DFT results

diamond:Ga (Fd-3m host, 3.12% Ga occupancy of the C sites, 5.5×10²¹ dopants per cm³), periodic dopants in charge state q = 0, undoped lattice parameters from r2SCAN, w/o SOC by r2SCAN (remark: not checked against measurements; its carriers are neither clearly free nor bound; the valence band edge is ill-defined) -> calculated mean energy of the in-gap impurity band above the valence band maximum 0.26 eV, calculated lower edge of the impurity band (IB) in the bandgap relative to EV -0.37 eV, calculated E_top − E_VBM for the impurity band in the gap 0.94 eV, proportion of in-gap impurity band states occupied by electrons 59 %, Ga character of the in-gap impurity band 21 %, weight of the in-gap impurity band on the neighbors of Ga 33 %